Simulation summary

PBE0@PBE predicts that BaSrZrSnO$_{6}$ (space group F$\bar{4}$3m) has a computed band gap E$_{g}$ of 6.8 eV.